DFT results

## L21 GdPd₂Sn
DFT (PBE) results
shear modulus of elasticity: 12.3 GPa
tensile modulus: 35 GPa

## orthorhombic Co₂Ni₃Si₃V₄ in Amm2
r2SCAN meta-GGA results
shear modulus of elasticity: 139 GPa
tensile modulus: 340 GPa

## orthorhombic GeHgPd₂ in Cmcm
r2SCAN meta-GGA results
shear modulus of elasticity: 26 GPa
tensile modulus: 72 GPa

## Th3P4-type La₃Se₄, NM calculation
r2SCAN meta-GGA results
shear modulus of elasticity: 23 GPa
tensile modulus: 61 GPa